Calculated properties

MgCoSn4 in No. 140 was studied in PBE, where its lattice constant a equals 6.712 Å and its lattice constant c equals 11.80 Å.
Within PBE, GaAlO3 in No. 148 (-0.75% equibiaxial strain in (0001)) is found to have a volume of 9 Å³ per atom.
Rb2TlScCl6 in No. 225 was studied in PBE, where its volume equals 34 Å³ per atom.
Within r²SCAN, GaAlN2 in R3m (R3m order with 25% unlike pairs) is found to have an energy of formation of -1.1 eV per atom.